Computed values

At the r²SCAN+rVV10 level, BiSc2O5 [P21/c] shows an E_form of -2.8 eV per atom.